Calculated properties

Crystal, Method, Remark, ΔHr(T = 298 K) [kJ mol⁻¹]
ligand redistribution TaCl₅(g) + Si₂H₆(g) → TaHCl₄(g) + SiH₃SiH₂Cl(g), CCSD(T)//ωB97X-D3(BJ), not checked against measurements, 36.7
gas-phase protolysis Si(CH3)3(N(CH3)2) + HCl → SiCl(CH3)2(N(CH3)2) + CH4, PBE0-D3(BJ)//ωB97X-D3(BJ), -, -122.1